ordered Mg1.5Zn0.5SiO4 (P-3m1), In dopant on a Si site (InSi), 1 in 6
functional: SevenNet-0 (machine-learned potential)
substitution energy: 5.71 eV